Cu2Sb3(10-11) slab (R-3c, no. 167), d_slab = 14.0 Å by HSE06 hybrid DFT (remark: doubtful: it includes the strain energy of another functional's geometry) → surface energy γ 0.48 J/m^2
AuCu2In (I-4m2, no. 119), point defect Pt_Au, 1 of 9 replaced by SG4 → average DOS within approximately ±0.4 eV of the Fermi level 0.309 states/eV per atom
H4CoO2Br2 (C2/m, no. 12) by DFT-LDA → maximum atom-resolved spin moment 2.407 μ_B
Y2Sc3In3N8 (C2/m), Pb substituting for Y, 1 in 4 by r2SCAN meta-GGA → ΔE_sub 6.78 eV
chalcopyrite CdSnP2 (I-42d, no. 122) by LC-ωPBE → calculated largest energy gap near the Fermi level 6.030 eV, calculated E_gap (HOMO-LUMO) 6.030 eV [expt.: band gap = 1.17 eV (chalcopyrite, 298 K, direct)]
rock-salt ScSe(110) slab (Fm-3m, no. 225), d_slab = 9.5 Å by GGA-PBEsol → average DOS within approximately ±0.2 eV of the Fermi level 0.737 states/eV per atom
SrV3O8(100) slab (C2/m, no. 12), d_slab = 8.6 Å by r2SCAN+rVV10 → magnetic moment 0.08 Bohr magnetons per atom
ordered Ta0.5Nb0.5W(110) slab (Fm-3m, no. 225), d_slab = 9.1 Å by PET-OMAD-S (machine-learned potential) → surface energy γ 2.97 J/m^2